Calculated properties

Crystal & Space group & Case & Functional & Remark & Result \\
\hline
a (001) superlattice of rock-salt MgO and BeO & - & 7 and 1 cation planes in turn, stress-free, space group Pmc21, pseudocubic axes a ≤ b, single domain at 0 K and fixed strain & LDA & not checked against measurements; functionals give different space groups; r2SCAN+rVV10 misses the rise in permittivity seen in real (Be,Mg)O films & mean static dielectric constant ε$_0$ 11.3; out-of-plane static relative permittivity 14.7; static dielectric constant along a 9.55; total (electronic + ionic) dielectric constant along b 9.65; static permittivity parallel to the c axis 14.7 \\
SiMe3Cl adsorbed on bare C54-TiSi2(001) & - & coverage 0.64 per nm², reacted: split into SiC3H9 (on Si and Ti) and Cl (on Ti), 1 Si-Cl bond opened & r2SCAN+rVV10 & not checked against measurements; the thin slab distorts; the surface is metastable, as it has a lower form; other products may be lower & energy of reactive adsorption from the gas phase, negative for exothermic adsorption -1.80 eV \\
0.5 ML O(3-fold hollow)/Mo(110)-(2×1) & - & surface Mo atom (bonded to 2 O, H and 10 Mo; 1.1 Å below the adsorbate-free surface's top heavy atom) beside reacted HF (split into F (on Mo) and H (on Mo)), at a coverage of 0.89/nm² & RPBE ΔSCF on r2SCAN+rVV10 geometries & its lab check passed, but had no case like this; other products may be lower & Mo 3d5/2 binding energy (referenced to the Fermi level, calibrated to one measured line) 228.28 eV; Mo 3d5/2 core-level shift with respect to the substrate line 0.38 eV \\
CO-covered Co/Si-terminated CoSi$_2$(110) & - & cell cross-section 1.21 nm^2 & r2SCAN+rVV10//rev-vdW-DF2 & not checked against measurements; the surface itself rearranges; a forced packing, past saturation & average adsorption energy per adsorbate at a coverage of 13.2 nm⁻² (negative if bound) -0.89 eV \\
TiN (100) surface, bare before adsorption, with 1.4 × 10¹⁴ Br atoms/cm² adsorbed & - & 0.71 nm^2 surface supercell & r2SCAN+rVV10 & from a provisional projection & mean ICOHP for Br-Ti pairs where the added Br binds to 1 Ti -3.40 eV; mean ICOBI per Br–Ti bond, added Br with 1 Ti neighbors 0.67 \\
addition reaction Ta((CH$_3$)$_3$CN)(N(CH$_3$)$_2$)3(g) + NH$_3$(g) → Ta((CH$_3$)$_3$CNH)(N(CH$_3$)$_2$)3(NH$_2$)(g) & - & - & PW6B95-D3(BJ)//ωB97X-D3(BJ) & not checked against measurements & 298 K reaction enthalpy -38.1 kJ/mol \\
amorphous InGaZnO_x (In/Ga/Zn molar ratio 1/3/6) & - & O atom (bonded to 1 Ga and 3 Zn at 1.86 to 2.23 Å), pristine structure from quench run 1 & LAK on r2SCAN geometries & such values missed their lab check; a learned potential made the glass & ¹⁷O QCC (C_Q) -2.90 MHz \\
gas-phase dissociation Ta(CH2Ph)Cl4⁻ → Ta(CH2Ph)Cl3⁻ + Cl & - & - & ωB97M-V//ωB97X-D3(BJ) & not checked against measurements & ΔE of dissociation at 0 K 4.21 eV \\
intact N$_2$ molecule in the interstitial space of amorphous In–Ga–Zn oxide (In/Ga/Zn = 10/1/1) & - & next to a void, where at charge 0 it settles as molecular N$_2$, one N forming a 2.61 Å bond to In and the other lacking metal bonds, Fermi level at the bottom of the conduction band, N$_2$ gas as the reference state & HISS & a learned potential made the glass; not checked against measurements; without dispersion; one site in one model & defect formation energy, q = 0 1.70 eV \\
rutile TiO2 & P42/mnm & Sr on Ti's site & DD-RSH-CAM & - & PL band width W(300 K) for electron capture by the -1 state 0.77 eV \\
t-ZrO$_2$:Mg (P42/nmc) with 3.12% Mg on the cation sublattice and 1.56% charge-compensating V_O on the O sublattice & - & Zr$_{31}$MgO$_{63}$ SQS supercell, one configuration, matched to the polar phase's (001) plane at 0% biaxial strain, own lowest-energy orientation & r2SCAN+rVV10 & not checked against measurements & min(a$_{pc}$, b$_{pc}$, c$_{pc}$) 5.059 Å; intermediate-length cell edge in the pseudocubic setting 5.076 Å; maximum pseudocubic lattice parameter 5.261 Å \\
zinc blende ZnO with Li on 4.17% of the cation sites and In on 4.17% of the cation sites & - & stress-free, one quasi-random Zn44Li2In2O48 cell & PBEsol & not checked against measurements & energy relative to the wurtzite phase 23.3 meV per formula unit \\
glassy In$_2$O$_3$ & - & O atom (neighbours In at 2.07 Å (which has 5 O), In at 2.17 Å (6 O), In at 2.24 Å (6 O); 2.66 Å from the defect) at an O vacancy (charge +2; the missing O was bonded to 4 In; nearest metals In at 2.1 Å, In at 2.2 Å, In at 2.3 Å, In at 2.7 Å and In at 3.5 Å) & LAK with a full core hole on r2SCAN geometries & such values missed their lab check; a learned potential made the glass; the structure isn't a minimum in HSE06; includes a lasting rearrangement of the glass & O K-edge onset energy relative to that of the same atom in the defect-free cell -0.57 eV; centre-of-gravity shift of the O K-edge absorption spectrum with respect to the same atom in the defect-free cell -0.09 eV \\
OH/t-WSi$_2$(112) (Si-terminated) & - & - & rev-vdW-DF2 & this method missed its lab check & formation energy w.r.t. H$_2$O(g) + H$_2$(g) -1.39 eV \\
gas-phase reaction OsO3 → OsO2 + O & - & - & PBE0-D3(BJ) & - & Os-O bond length to the leaving ligand in the reactant 1.677 Å; summed Wiberg-Mayer bond order to the departing ligand 1.59; reciprocal of the compliance constant of the bond that breaks 950 N/m; net Bader charge on the leaving group in the reactant -0.73 e; electronic dissociation energy to frozen fragments 608 kJ/mol \\
decomposition of adsorbed Al(acac)Cl2 to adsorbed AlCl2 and an adsorbed acetylacetonate ligand on the Al/Rh-terminated (110) surface of RhAl & - & acac: acetylacetonate & rev-vdW-DF2 & this method missed its lab check; DFT didn't follow the whole path & activation energy from the adsorbed reactant 1.37 eV; E$_a$,app (from the gas-phase reactant) -0.28 eV \\